compound  case  method  remark  result
clean W(110)  reaction [C2H3O2]* + MoO2Cl2 → Cl* + [C2H3O2]MoO2Cl* at a full inhibitor layer of acetic acid (bound by AcOH → C2H3O2* + ½ H2; 7.4 per nm²), less one molecule per cell,, 1.48 nm² periodic slab model  optB88-vdW//r2SCAN+rVV10  not checked against measurements; from a constrained structure, not a true saddle  transition-state energy (relative to the separated reactants) 0.05 eV; activation barrier (from the adsorbed state) 1.24 eV
amorphous HfO2 with 6.7 OH per nm²  reaction O-H* + Ru(tmm)(CO)3 → O-Ru(CO)3(tmm·H)* (Ru(tmm)(CO)3 = tricarbonyl(trimethylenemethane)ruthenium) at a full inhibitor layer of ethanol (bound by EtOH + OH* → C2H5O* + H2O; 5.9 per nm²), less one molecule per cell,, 1.19 nm² cell  rev-vdW-DF2//r2SCAN+rVV10  not checked against measurements; from a constrained structure, not a true saddle; one patch of a glass that a learned potential made  transition-state energy (relative to the separated reactants) 1.93 eV; activation barrier (from the adsorbed state) 2.42 eV; shift of the transition-state energy by the inhibitor (inhibited less uninhibited surface, each at its best site) 1.39 eV
bare Ru(0001)  reaction Hf(NMe2)4 → Hf(NMe2)3* + NMe2* (Hf(NMe2)4 = tetrakis(dimethylamido)hafnium) at a full inhibitor layer of butanethiol (bound by BuSH → C4H9S* + ½ H2; 5.7 per nm²), 1.57 nm² cell  rev-vdW-DF2//r2SCAN+rVV10  not checked against measurements; a surface atom is drawn up, over an unknown barrier; from a constrained structure, not a true saddle  transition-state energy (relative to the separated reactants) 6.92 eV; activation barrier (from the adsorbed state) 7.41 eV; shift of the transition-state energy by the inhibitor (inhibited less uninhibited surface, each at its best site) 9.48 eV
amorphous Si₃N₄ with 4.3 NH₂ and 4.3 NH per 100 Å² of surface  reaction N-H* + SiH(NMe2)3 → N-SiH(NMe2)2* + HNMe2 (SiH(NMe2)3 = tris(dimethylamino)silane), 1.16 nm² periodic slab model  rev-vdW-DF2//r2SCAN+rVV10  r2SCAN+rVV10 missed its lab check on barriers; its edge-sharing tetrahedra may be unusually reactive; one patch of a glass that a learned potential made; the slab has a lower form  transition-state energy (relative to the separated reactants) 0.50 eV
OH-terminated amorphous SiO₂ (4.1 OH nm⁻²)  reaction O-H* + Ru(PhEt)(Et-chd) → O-Ru(PhEt)(Et-chd·H)* (Ru(PhEt)(Et-chd) = (1-ethyl-1,4-cyclohexadiene)(ethylbenzene)ruthenium) at a full inhibitor layer of (dimethylamino)trimethylsilane (bound by SiMe3(NMe2) + H* → SiC3H9* + C2H7N; 2.8 per nm²), less one molecule per cell,, 1.45 nm² periodic slab model  ωB97M-V//r2SCAN+rVV10  not checked against measurements; an unconfirmed saddle; one patch of a glass that a learned potential made; the slab has a lower form  transition-state energy (relative to the separated reactants) -0.01 eV; activation barrier (from the adsorbed state) 0.97 eV; shift of the transition-state energy by the inhibitor (inhibited less uninhibited surface, each at its best site) 0.93 eV
phosphosilicate glass with one P to eight Si (modelled as Si32P4O74)  reaction P=O + H2O → P(OH)-OH of one molecule with one P=O bond, at one 1.45 Å bond picked for a low transition state and for a low product, with the attacked P bonded to 4 O, and the double bond's O to 1 P  rev-vdW-DF2 on r2SCAN+rVV10 geometries  barely checked against measurements; the glass is a bond-switching model; probably about 0.2 eV too low, to judge by coupled cluster on molecules  transition-state energy (relative to the free gas and the empty glass) 0.81 eV; activation barrier (from the molecule's lowest state beside the bond) 1.04 eV
OH-terminated amorphous Al₂O₃ (7.2 OH nm⁻²)  reaction [C6H5N]H* + AlMe3 → [C6H5N]AlMe2* + CH4 (AlMe3 = trimethylaluminium) at a full inhibitor layer of aniline (bound by aniline + OH* → C6H6N* + H2O; 4.5 per nm²), less one molecule per cell,, 1.11 nm² periodic slab model  rev-vdW-DF2//r2SCAN+rVV10  not checked against measurements; one patch of a glass that a learned potential made; the slab has a lower form  transition-state energy (relative to the separated reactants) 0.11 eV; activation barrier (from the adsorbed state) 0.95 eV; reaction energy (from the separated reactants to the adsorbed products) -1.08 eV; reaction energy (from the separated reactants to the separated products) -1.11 eV
clean Mo(110)  reaction Hf(NMe2)4 → Hf(NMe2)3* + NMe2* (Hf(NMe2)4 = tetrakis(dimethylamido)hafnium) at a full inhibitor layer of ethanol (bound by EtOH → C2H5O* + ½ H2; 5.9 per nm²), 1.54 nm² periodic slab model  optB88-vdW//r2SCAN+rVV10  not checked against measurements  transition-state energy (relative to the separated reactants) 2.37 eV; activation barrier (from the adsorbed state) 3.24 eV; shift of the transition-state energy by the inhibitor (inhibited less uninhibited surface, each at its best site) 5.12 eV
TiN (100), bare  reaction Ru(tmm)(CO)3 → Ru(tmm)(CO)2* + CO* (Ru(tmm)(CO)3 = tricarbonyl(trimethylenemethane)ruthenium) at a full inhibitor layer of pyridine (bound by pyridine → C5H4N* + ½ H2; 4.5 per nm²), less one molecule per cell,, 1.78 nm² periodic slab model  rev-vdW-DF2//r2SCAN+rVV10  not checked against measurements  transition-state energy (relative to the separated reactants) 1.56 eV; activation barrier (from the adsorbed state) 1.95 eV; shift of the transition-state energy by the inhibitor (inhibited less uninhibited surface, each at its best site) 1.85 eV; reaction energy (from the separated reactants to the adsorbed products) 0.47 eV
TiO₂ (amorphous)  reaction Ti-O + H2O → Ti-OH + H-O of one molecule with one Ti-O bond, attack on the Ti of an TiO5 unit at one 1.88 Å bond chosen for a low saddle point, leaving O shared by 3 Ti at 101° and 127° to that bond  PBE0-D3(BJ) on r2SCAN+rVV10 geometries  barely checked against measurements; a learned potential made the glass; other bonds change too; probably about 0.2 eV too low, to judge by coupled cluster on molecules; the search is unsure in glasses with a metal; the attacked bond doesn't fully break  transition-state energy (relative to the free gas and the empty glass) -0.14 eV; activation barrier (from the molecule's lowest state beside the bond) 0.76 eV
model of the native oxide film on cobalt, wurtzite CoO(0001) with bridging OH at a surface density of 5.7 nm⁻²  reaction [C2H3O2]* + HfCl4 → Cl* + [C2H3O2]HfCl3* at a full inhibitor layer of acetic acid (bound by AcOH + OH* → C2H3O2* + H2O; 5.7 per nm²), less one molecule per cell,, 1.40 nm² periodic slab model  optB88-vdW//r2SCAN+rVV10  not checked against measurements; from a constrained structure, not a true saddle; the constraint may raise the top; this method nearly closes the oxide's gap  transition-state energy (relative to the separated reactants) -0.14 eV; activation barrier (from the adsorbed state) 1.92 eV
clean Cu(111)  reaction Hf(NMe2)4 → C8H23HfN4* + H* (by C-H scission; Hf(NMe2)4 = tetrakis(dimethylamido)hafnium) at a full inhibitor layer of 1-hexyne (bound by BuCCH → C6H9* + ½ H2; 6.1 per nm²), less one molecule per cell,, 1.48 nm² periodic slab model  r2SCAN+rVV10  not checked against measurements; a surface atom is drawn up, over an unknown barrier; from a constrained structure, not a true saddle  transition-state energy (relative to the separated reactants) 2.99 eV; activation barrier (from the adsorbed state) 3.80 eV